Crystal & Symmetry & System & Theory & Result \\
\hline
orthorhombic AuCs$_2$As & No. 63 & at p = 2 GPa & r²SCAN & longest distance from As to its first shell of neighbours 2.493 Å; change in volume -8.839 % \\
Al5PAsSb3 & Imm2 & at 3 GPa & r²SCAN & longest distance from As to its first shell of neighbours 2.466 Å; change in volume -4.151 % \\
orthorhombic Al$_4$NP$_2$As & No. 25 & - & r²SCAN & longest distance from As to its first shell of neighbours 2.394 Å \\
orthorhombic Al$_3$AsSb$_2$ & No. 44 & at p = 1.5 GPa & r²SCAN & longest distance from As to its first shell of neighbours 2.495 Å; change in volume -2.293 % \\
InAl3PAs3 & Pmm2 & at 2 GPa & r²SCAN & longest distance from As to its first shell of neighbours 2.583 Å; change in volume -2.512 % \\
monoclinic As$_2$Se$_3$ (arsenic(III) selenide) & No. 12 & -1.5% strain applied along the [100] axis & r2SCAN+D3(BJ) & longest distance from As to its first shell of neighbours 2.826 Å; mean transverse strain 0.118 % \\
Ga2AlP2As & Imm2 & +1% biaxial strain in the (010) plane & r²SCAN & longest distance from As to its first shell of neighbours 2.457 Å; strain normal to the (010) plane -0.512 % \\
Al4P2AsSb & Pmm2 & at 1 GPa & r²SCAN & longest distance from As to its first shell of neighbours 2.451 Å; change in volume -1.267 % \\